DFT results

| compound | space group | system | theory | remark | surface energy per unit area [J m-2] | measured |
|---|---|---|---|---|---|---|
| NiZrGe2 | Pmn21 | (100) slab, 5.9 Å film | PET-OMat-S (machine-learned potential) | - | 1.21 | - |
| 4H-silver | - | (0001) slab, 11.7 Å film | GGA-PBEsol | - | 1.02 | Ag (Fm-3m): mean surface energy 1.14 J/m² (crystal-vapour) |
| Au2CuSn3 | P-3m1 | (10-10) surface, 11.1 Å film | GGA-PBEsol | - | 0.80 | - |
| Ca2Si2As3Br3 | Cm | (010) slab, 8.2 Å film | GGA-PBEsol | - | 0.12 | - |
| CuZrSiAs | P4/nmm | (100) slab, 5.5 Å film | PET-MAD-S 1.6 (machine-learned potential) | - | 1.83 | - |
| GaSnTe2 | P4/mmm | (110) surface, 6.1 Å film | rev-vdW-DF2 | doubtful: it includes the strain energy of another functional's geometry | 0.27 | - |
| PdNiGe2 | Pmn21 | (100) slab, 3.5 Å film | GGA-PBEsol | - | 1.30 | - |
| CaCl2-type calcium bromide | Pnnm | (001) slab, 8.6 Å film | GGA-PBEsol | - | 0.33 | - |
| Ni3Ta | Pmmn | (001) slab, 9.1 Å film | EAM (force field) | - | 2.72 | - |
| AlInN2 | R3m | (11-20) slab, 6.6 Å film | r²SCAN | - | 1.60 | - |
| Sn2Ni3Sb2 | C2/m | (110) slab, 7.7 Å film | GGA-PBE | - | 0.83 | - |
| Ta2HfO6 | I4/mmm | (100) slab, 3.5 Å film | revPBE | doubtful: it includes the strain energy of another functional's geometry | 0.52 | - |